DFT results

We ran PBEsol on monoclinic K3BrCl2F6 in C2/m, No. 12 (remark: doubtful) and found that its hole effective mass mh* harmonically averaged over directions is 3.420 mₑ.
When orthorhombic Cs3BrCl2 in Cmcm, No. 63 is calculated with PBEsol, the hole effective mass mh* harmonically averaged over directions is 2.020 mₑ, the G_VRH is 5.77 GPa, the Hill Young's modulus EH is 15.16 GPa, the frequency of the highest optical mode at Γ in the computed cell is 126.0 cm⁻¹, the energy of mixing ΔE_mix (reference states: CsCl and CsBr, both in space group P63/mmc) is 3.213 meV/atom and the Hill-averaged Poisson ratio is 0.312.
We ran r²SCAN+rVV10 on orthorhombic CuAgWS4 in I222, No. 23 and found that its hole effective mass mh* harmonically averaged over directions is 0.967 mₑ, its frequency of the highest optical mode at Γ in the computed cell is 457.3 cm⁻¹ and its energy of mixing ΔE_mix (reference states: Cu2WS4 and Ag2WS4, both in space group I-42m) is -6.275 meV/atom.
We ran r2SCAN on tetragonal ordered Cs1.5Rb0.5Se in P-4m2, No. 115 and found that its hole effective mass mh* harmonically averaged over directions is 2.162 mₑ.
We ran PBEsol on triclinic KGaSnSeS3 in P1, No. 1 and found that its hole effective mass mh* harmonically averaged over directions is 0.981 mₑ, its G_VRH is 9.41 GPa, its Hill Young's modulus EH is 23.71 GPa, its Hill-averaged Poisson ratio is 0.260 and its polycrystalline longitudinal sound velocity is 2.927 km s⁻¹.
We ran r²SCAN+D3(BJ) on orthorhombic ordered CsNa0.5Li0.5Te0.25Se0.75 in Fmm2, No. 42 and found that its hole effective mass mh* harmonically averaged over directions is 1.038 mₑ.
When monoclinic VBiO5 in C2/c, No. 15 is calculated with rSCAN (remark: doubtful), the hole effective mass mh* harmonically averaged over directions is 3.213 mₑ.
We ran PBEsol on tetragonal Mg2SiTe4 in I-42m, No. 121 (remark: doubtful) and found that its hole effective mass mh* harmonically averaged over directions is 0.585 mₑ.
We ran SCAN+rVV10 on tetragonal ordered GaAs0.25P0.25Sb0.5 in I-4, No. 82 and found that its hole effective mass mh* harmonically averaged over directions is 0.101 mₑ and its energy of mixing ΔE_mix (reference states: Ga2AsSb and Ga2PSb, both in space group I-42d) is 1.203 meV/atom.
When rhombohedral ordered Mg0.4Cd0.4Hg0.2Te in R3m, No. 160 is calculated with PBEsol+U, the hole effective mass mh* harmonically averaged over directions is 0.151 mₑ.
When orthorhombic Na2CdPbS2Se2 in Fmm2, No. 42 is calculated with r2SCAN (remark: doubtful: two programs disagree under PBEsol), the hole effective mass mh* harmonically averaged over directions is 1.201 mₑ.
When GaAl4As2P3 in I-4m2 is calculated with r2SCAN, the hole effective mass mh* harmonically averaged over directions is 0.329 mₑ, the G_VRH is 50.34 GPa, the Hill Young's modulus EH is 126.1 GPa, the stiffness matrix element C11 is 162.2 GPa and the stiffness matrix element C12 is 31.43 GPa.
When monoclinic Tl2TiBr6 in C2/m, No. 12 is calculated with PBEsol, the hole effective mass mh* harmonically averaged over directions is 1.233 mₑ.
We ran MGGAC on tetragonal AsGaO2S in P4mm, No. 99 and found that its hole effective mass mh* harmonically averaged over directions is 0.600 mₑ.
We ran PBEsol+D3(BJ) on KGaF3 in P-1 (remark: doubtful) and found that its hole effective mass mh* harmonically averaged over directions is 4.514 mₑ.
When InGa2Al3P6 in Pmm2 is calculated with PBEsol, the hole effective mass mh* harmonically averaged over directions is 0.370 mₑ, the G_VRH is 45.09 GPa, the Hill Young's modulus EH is 114.4 GPa, the Hill-averaged Poisson ratio is 0.269 and the HV (empirical estimate) is 6.808 GPa.
When tetragonal LaLuV2O8 in I-4m2, No. 119 is calculated with r2SCAN (remark: doubtful), the hole effective mass mh* harmonically averaged over directions is 1.639 mₑ.
We ran LDA on orthorhombic KInP2S6 in Imm2, No. 44 and found that its hole effective mass mh* harmonically averaged over directions is 0.658 mₑ and its energy of mixing ΔE_mix (reference states: InPS3 and KPS3, both in space group Immm) is -1.779 meV/atom.
We ran PBEsol+D3 on trigonal strontium arsenide in P-3m1, No. 164 and found that its hole effective mass mh* harmonically averaged over directions is 0.247 mₑ.
When tetragonal BaAg2SiSe4 in I-42m, No. 121 is calculated with MS-B86bl, the hole effective mass mh* harmonically averaged over directions is 0.451 mₑ.
We ran PBEsol on rhombohedral ordered IrBiSe0.75S0.25 in R3, No. 146 and found that its hole effective mass mh* harmonically averaged over directions is 0.346 mₑ, its G_VRH is 74.20 GPa, its Hill Young's modulus EH is 188.7 GPa, its frequency of the highest optical mode at Γ in the computed cell is 301.4 cm⁻¹, its energy of mixing ΔE_mix (reference states: IrBiSe and IrBiS, both in space group P213) is 7.550 meV/atom and its Hill-averaged Poisson ratio is 0.271.
When BaZnBiH in P3m1 is calculated with r²SCAN-L, the hole effective mass mh* harmonically averaged over directions is 0.086 mₑ.
We ran PBEsol on tetragonal MgAl2Se4 in P-42m, No. 111 (remark: doubtful) and found that its hole effective mass mh* harmonically averaged over directions is 0.847 mₑ.
When trigonal CsGaAsH in P3m1, No. 156 is calculated with r2SCAN (remark: doubtful: two programs disagree under PBEsol), the hole effective mass mh* harmonically averaged over directions is 0.232 mₑ.
When monoclinic ScSbSe3 in P21/m, No. 11 is calculated with N12, the hole effective mass mh* harmonically averaged over directions is 0.451 mₑ.
When MgCd2Zn3O6 in P3m1 is calculated with r2SCAN, the hole effective mass mh* harmonically averaged over directions is 0.581 mₑ.
We ran PBEsol+U on rhombohedral Cd2Pb2SnS5 in R3m, No. 160 and found that its hole effective mass mh* harmonically averaged over directions is 0.468 mₑ.
When tetragonal ordered CaSe0.8Te0.2 in I4/m, No. 87 is calculated with MN15-L, the hole effective mass mh* harmonically averaged over directions is 0.463 mₑ.
When tetragonal BaHfPb2O6 in P4mm, No. 99 is calculated with r2SCAN (remark: doubtful: two programs disagree under PBEsol), the hole effective mass mh* harmonically averaged over directions is 0.753 mₑ.
We ran PBEsol on Mg2HgZnTe4 in P-4m2 and found that its hole effective mass mh* harmonically averaged over directions is 0.233 mₑ, its G_VRH is 14.04 GPa, its Hill Young's modulus EH is 37.75 GPa, its stiffness matrix element C11 is 64.07 GPa and its stiffness matrix element C12 is 22.75 GPa.
We ran PBEsol on rhombohedral BeZn3S3Se in R3m, No. 160 and found that its hole effective mass mh* harmonically averaged over directions is 0.437 mₑ, its G_VRH is 38.22 GPa, its Hill Young's modulus EH is 98.73 GPa, its stiffness matrix element C11 is 137.7 GPa and its stiffness matrix element C12 is 52.84 GPa.
When monoclinic CaAs2N4 in Cc, No. 9 is calculated with r²SCAN+D4 (remark: doubtful), the hole effective mass mh* harmonically averaged over directions is 1.277 mₑ.